First-principles data

[r2SCAN] α-gallium nitride, defect pair of F on the N site and In on the Ga site (F_N–In_Ga), defect charge of +2: average Bader charge of 2 Ga atoms 3.8 Å from the defect center = 1.62 e, average Bader charge of 2 N atoms 4.0 Å from the defect center = -1.60 e, average Bader charge of 2 Ga atoms 4.1 Å from the defect center = 1.61 e
[r2SCAN on r2SCAN+rVV10 geometries] hydroxylated β-Ga2O3(010), with 5.8 terminal OH and 5.8 bridging OH per nm², surface Ga atom (bonded to 4 O, and to O of the adsorbate; 1.9 Å below the adsorbate-free surface's top heavy atom) beside reacted atomic O (turned into HO2 (with OH from the slab, on Ga)), coverage 0.73 per nm² (remark: other products may be lower): initial-state Bader charge of Ga (no core hole) = 1.94 e, atoms-in-molecules (AIM) charge on Ga with the core vacancy present and its charge counted = 2.32 e
[r2SCAN] rhodium aluminide in No. 221, Ga on the Rh site (Ga_Rh): partial charge on gallium from Bader analysis = -0.76 e, μ(Ga) = 0 μB, trace of the relaxation volume tensor = 4.5 Å³, d_min(Ga-Al) = 2.63 Å, d_min(Ga-Rh) = 2.97 Å
[r2SCAN] zinc-blende gallium arsenide, defect pair of a Ga antisite on the As site and an interstitial Li atom (Ga_As–Li_i), charge -1, atom: Ga with 4 Ga at 2.34 to 2.41 Å and 1 Li at 2.43 Å, part of the defect: ground-state partial charge on gallium from Bader analysis = -0.19 e, Ga Bader charge variation ΔQ with respect to the perfect lattice = -0.86 e
[r2SCAN+rVV10] one Ga atom on substrate-free monolayer 1H-WSe2 with a W-centred vacancy including three of its first-shell Se atoms (cut from the top face), initial adsorption site, atom arriving from below: atoms-in-molecules (AIM) charge on Ga = 0.36 e, m_Hirshfeld(Ga) = 0.04 μB, net spin moment = 1 μB, shortest Ga–Se interatomic distance = 3.01 Å, shortest Ga–W interatomic distance = 3.05 Å
[r2SCAN] CuAu-I ordered InGaAs2 in P-4m2, S on As's site next to Zn on Ga's site, In and Ga in alternate (001) planes (the real alloy is mostly random), charge 0: atoms-in-molecules (AIM) charge of one gallium atom 4.3 Å from the defect's center = 0.68 e, average Bader charge of 2 In atoms 5.2 Å from the defect center = 0.71 e, atoms-in-molecules (AIM) charge of one arsenic atom 5.2 Å from the defect's center = -0.69 e, atoms-in-molecules (AIM) charge of one gallium atom 5.2 Å from the defect's center = 0.68 e
[r2SCAN+rVV10] one Ga adatom on free-standing monolayer 1T-PtSe2 with one Pt vacancy, initial adsorption site, atom arriving from below: atoms-in-molecules (AIM) charge on Ga = 0.80 e, m_Hirshfeld(Ga) = 0.02 μB, net spin moment = 1 μB, shortest Ga–Pt interatomic distance = 2.38 Å, shortest Ga–Se interatomic distance = 2.49 Å